Calculated properties

[HSE06] CuBaPTe4 in I-4: electron effective mass m* = 1.14 m0
[r²SCAN] Na4TeO5 in I4: electron effective mass m* = 0.51 m0
[HISS+SOC] C2Br3N in P21/c, at p = 1.5 GPa: electron effective mass m* = 2.03 m0
[r²SCAN+D3(BJ)-ATM] GeBr4 in I-42m, at p = 6 GPa: electron effective mass m* = 0.63 m0
[HSE06+D3(BJ)] C4O6 in P21/c: electron effective mass m* = 0.73 m0
[HSEsol] In2O3 in Cmc21, -3% (001) biaxial strain: electron effective mass m* = 0.31 m0; vs lab value: unstrained In2O3 (Ia-3): electron mass 0.3 m_e (crystalline)
[GGA-PBEsol] MnC4N6 in P42/mnm (remark: not the ground state): electron effective mass m* = 1.39 m0
[GGA-PBEsol] Be3Cd5S7Te in Cm, -2% [010] uniaxial strain: electron effective mass m* = 0.19 m0
[r²SCAN+rVV10] ZrBi2Li2O4Se2 in I4/mmm: electron effective mass m* = 0.35 m0
[GGA-PBEsol] WCs2O3 in P-62c: electron effective mass m* = 1.97 m0
[rev-vdW-DF2] SeO2Cl2 in Fdd2, at p = 4 GPa: electron effective mass m* = 0.55 m0
[mBJ] SrB2PtO6 in R-3, -3.6% biaxial strain in (0001), no Poisson relaxation: electron effective mass m* = 1.98 m0